crystal	case	method	Bader charge on the reacting Co atom in the transition state [e]	Bader charge on the reacting O atom in the transition state [e]	Bader charge on the reacting Mo atom in the transition state [e]	Bader charge on the reacting Cl atom in the transition state [e]
OH-covered wurtzite CoO(0001) (5.7 bridging OH/nm²) as a model for the native oxide on Co	reaction [C5H7O2]* + MoO2Cl2 → Cl* + [C5H7O2]MoO2Cl* at a full inhibitor layer of acetylacetone (enol) (bound by Hacac + OH* → C5H7O2* + H2O; 2.8 per nm²), less one molecule per cell,, A = 1.40 nm² per cell	r2SCAN+rVV10	1.35	-1.24	2.59	-0.66